DFT results

| Crystal | Symmetry | Functional | CBM effective mass [m₀] |
|---|---|---|---|
| LuCsTe<sub>2</sub> | P6<sub>3</sub>/mmc | r²SCAN+rVV10 | 0.44 |
| BaAg2AlF8 | P-1 | DFT (r2SCAN) | 7.70 |
| Ca<sub>2</sub>K<sub>2</sub>Si<sub>2</sub>O<sub>7</sub> | P-31m | DFT (r2SCAN) | 0.45 |
| Li<sub>2</sub>MnSnCl<sub>6</sub> | R3, #146 | r²SCAN+U | 2.40 |